First-principles data

With r2SCAN meta-GGA, we obtain for Sr4Cl5F3 (space group Pm, monoclinic) a static dielectric constant of 9.2.
Calculations on BaZnF4 (space group I41/a) with r2SCAN meta-GGA yield a density of 4.64 g/cm³, an energy above competing phases of 47 meV/atom and a cohesive energy of 4.53 eV/atom.
With a learned potential (on structures that it relaxed and DFT didn't), we obtain for RbNa3Mg4F12 (space group R3, rhombohedral) (ion: Na, by: vacancy, directions: 1) a migration barrier for Na by vacancies along the easiest path, by a learned potential of 1.06 eV.
Calculations on Rh3InC (space group Pm-3m, cubic) with r2SCAN meta-GGA yield a volume of 13.7 Å³ per atom.
Calculations on FeB-type MnB (space group Pnma, orthorhombic) with r2SCAN meta-GGA yield a largest atomic moment of 2.15 μB, a magnetisation of 1.46 T, a size of the spin polarisation at Fermi level of 28 % and a lead of parallel spins over the best other order of 114 meV per magnetic atom. Measurements on it find a saturation moment per atom of 0.915 μB (FeB type).
Calculations on TaH2 (space group Fm-3m) (no spin) with r2SCAN meta-GGA yield a computed band gap of 0.00 eV.
With r2SCAN meta-GGA, we obtain for Cu2Be (space group I4/mmm, tetragonal) a density of 7.41 g/cm³, an energy above competing phases of 6 meV/atom, a cohesive energy of 3.93 eV/atom and a states at Fermi level of 0.24 per eV per atom.
Calculations on Sc2Mo2AlC2N (space group P63/mmc, hexagonal) with DFT (PBEsol) yield a volume of 12.2 Å³ per atom.
Calculations on behierite (TaBO4) with HSE06 hybrid DFT yield a computed band gap of 5.30 eV.
Calculations on YAgZnAsP (space group P3m1) with r2SCAN meta-GGA yield a magnetic moment of 0.00 μB per atom.
Calculations on SrIrN (space group P4/mmm, tetragonal) with r2SCAN, from the optical spectrum yield a plasma energy of the free electrons of 5.94 eV.
Calculations on LaNi (space group Cmcm, orthorhombic) with r2SCAN meta-GGA yield a density of 7.22 g/cm³, an energy above competing phases of -16 meV/atom, a cohesive energy of 4.56 eV/atom and a states at Fermi level of 0.79 per eV per atom.
With r2SCAN+rVV10, we obtain for Ra2Ba2P2O (space group I4/mmm) a formation energy of -1.65 eV per atom.
Calculations on PdSO4 (space group C2/c, monoclinic) with HSE06 hybrid DFT yield a computed least direct gap of 3.16 eV.
With r2SCAN meta-GGA, we obtain for KBiOF2 (space group P4/nmm, tetragonal) a density of 6.14 g/cm³, an energy above competing phases of 17 meV/atom and a cohesive energy of 3.87 eV/atom.
With PBEsol, Reuss's bound at 300 K, we obtain for YTh2S (space group R3m) a Reuss bulk modulus at 300 K by PBEsol of 59 GPa.
Calculations on LiPt (space group P-6m2, hexagonal) with r2SCAN meta-GGA yield a magnetic moment of 0.00 μB per atom.
Calculations on CaY2C6 (space group C2/m) with DFT (PBEsol) yield a magnetic moment of 0.00 μB per atom.
Calculations on Li2Ge2O5 (space group Ccc2) with HSE06 hybrid DFT yield a computed band gap of 5.33 eV.
With r2SCAN+rVV10, we obtain for YAgS2 (space group P-3m1, trigonal) a change of the mean refractive index with pressure of 25.22 10⁻³ per GPa, a largest acousto-optic figure of merit for longitudinal sound of 68.11 10⁻¹⁵ s³/kg and a largest Brillouin figure n⁷p²/ρv of 3027 10⁻⁹ m² s/kg.
Calculations on Li2TeCl6 (space group P-31m, trigonal) with HSE06 hybrid DFT yield a computed band gap of 3.30 eV.
With DFT (PBEsol), we obtain for cubic BaCl2 (space group Fm-3m) (window: 120 400) a strongest Raman line between 120 and 400 cm⁻¹ of 163 cm⁻¹, a scattering efficiency of the strongest Raman line between 120 and 400 cm⁻¹ of 217.5 10⁻⁹ per cm and steradian, a scattering efficiency of all the Raman lines between 120 and 400 cm⁻¹, longitudinal ones aside of 217.5 10⁻⁹ per cm and steradian, a share of the strongest Raman line between 120 and 400 cm⁻¹ in the spectrum's area of 100 % and a highest vibration at Γ, without the longitudinal shift of 163 cm⁻¹.
Calculations on AlTeBr (space group Pca21, orthorhombic) with r2SCAN+rVV10 yield a formation energy of -0.85 eV per atom.
Calculations on A15 Ta3Si (space group Pm-3n) with r2SCAN+rVV10 yield a formation energy of -0.31 eV per atom. As measured, Ta3Si (P42/n) has a formation enthalpy of -154 kJ/mol, or -0.399 eV/atom (298 K).
With HSE06 hybrid DFT, we obtain for CuScTe2 (space group P3m1) a computed least direct gap of 1.61 eV, a density of 5.74 g/cm³ and an energy above competing phases of 32 meV/atom.
Calculations on Li3Sn (space group R-3m, rhombohedral) with r2SCAN meta-GGA yield a density of 3.23 g/cm³, an energy above competing phases of 56 meV/atom, a cohesive energy of 2.37 eV/atom and a states at Fermi level of 0.27 per eV per atom.
With r2SCAN's bands fitted to HSE06's (with spin-orbit coupling), we obtain for CuBe2BS4 (space group I-42m, tetragonal) (temperature: 300, bands: hse06, carriers: holes, doping: 19) a band gap of the bands used, in HSE06 with spin-orbit coupling of 3.35 eV.
With the Bethe-Salpeter equation (on r2SCAN's bands), we obtain for matlockite-type SrClF (space group P4/nmm) a binding energy of the lowest singlet exciton by the Bethe-Salpeter equation of 0.913 eV and a height of the first bright exciton above the lowest singlet of 521 meV.
Calculations on HgVO3 (space group P-1, triclinic) with r2SCAN+rVV10 yield an energy above competing phases of -22 meV/atom.
With r2SCAN+rVV10, we obtain for CoAlCrS4 (space group P3m1) a largest atomic moment of 2.75 μB, a magnetisation of 0.00 T, a size of the spin polarisation at Fermi level of 0.0 % and a lead of parallel spins over the best other order of -88.4 meV per magnetic atom.
With r2SCAN meta-GGA, we obtain for LiLaTi2O6 (space group R3, rhombohedral) a volume of 11.4 Å³ per atom.
Calculations on Y2MgPt (space group Fm-3m, cubic) with r2SCAN meta-GGA yield a formation energy of -0.63 eV per atom.